Formula & Space group & Method & Mixing enthalpy with respect to F$\bar{4}$3m BeSe and F$\bar{4}$3m BeS [meV atom⁻¹] \\
\hline
cubic Be$_{4}$SeS$_{3}$ & P$\bar{4}$3m, no. 215 & PET-OMat-S (machine-learned potential) & 12.09 \\